Calculations on a (0001) slab of MgIr3Si7 (R-3c, #167) (terminated by a half-occupied layer of Mg, with 3 Si beneath) with r2SCAN meta-GGA yield an E_vac − E_F of 4.42 eV.

Calculations on a (103) slab of BaNiCuAs2 (I-4m2, #119) (Cu-terminated, with As beneath) with r2SCAN meta-GGA yield an E_vac − E_F of 3.56 eV.

Calculations on the (110) surface of LaRu2RhB2 (Cmmm) (ending in B over RuRh) with r2SCAN meta-GGA yield an E_vac − E_F of 5.28 eV.

Calculations on a (100) slab of MgZr2Ti (P4/mmm, #123) (MgTi-terminated, with 2 Zr beneath) with r2SCAN meta-GGA yield an E_vac − E_F of 3.56 eV.

Calculations on a (001) slab of Ba4AgZn3 (Pmm2, #25) (Ba-terminated, with Ag beneath) with r2SCAN meta-GGA yield an E_vac − E_F of 2.10 eV.

With r2SCAN meta-GGA, we obtain for a (001) slab of CaCrOTe2 (C2/m, #12) (terminated by a half-occupied layer of Te, with Ca beneath) an E_vac − E_F of 3.63 eV.

Calculations on the (100) surface of V5Mo2 (C2/m) (ending in Mo over V and V) with r2SCAN meta-GGA yield an E_vac − E_F of 4.05 eV.

With r2SCAN meta-GGA, we obtain for the (0001) surface of hP16-WB3 (P63/mmc) (ending in half a plane of W over 3 B) an E_vac − E_F of 4.75 eV.

With r2SCAN meta-GGA, we obtain for the (010) surface of Tb2Ni2In (Cmmm) (ending in In over Tb) an E_vac − E_F of 4.15 eV.

Calculations on a (110) slab of FeIr7 (Fm-3m, #225) (FeIr3-terminated, with 4 Ir beneath) with r2SCAN meta-GGA yield an E_vac − E_F of 4.76 eV.

With r2SCAN meta-GGA, we obtain for the (110) surface of LaNi2Al3 (Cmcm) (ending in half a plane of Al over Al) an E_vac − E_F of 3.55 eV.

Calculations on the (001) surface of YCu2Si2 (I4/mmm) (ending in Y over Si) with r2SCAN meta-GGA yield an E_vac − E_F of 2.29 eV.

Calculations on a (001) slab of Y2Rh2In3 (C2/m, #12) (terminated by a half-occupied layer of In, with In beneath) with r2SCAN meta-GGA yield an E_vac − E_F of 4.36 eV.

Calculations on the (010) surface of BaV8O16 (P-1) (ending in half a plane of O over Ba) with r2SCAN meta-GGA yield an E_vac − E_F of 3.70 eV.

With r2SCAN meta-GGA, we obtain for a (110) slab of Rh2MnGa (Fm-3m, #225) (Rh2MnGa-terminated, with Rh2MnGa beneath) an E_vac − E_F of 4.60 eV.

With r2SCAN meta-GGA, we obtain for the (20-1) surface of BaGaN (C2/m) (ending in half a plane of Ba over Ga) an E_vac − E_F of 2.85 eV.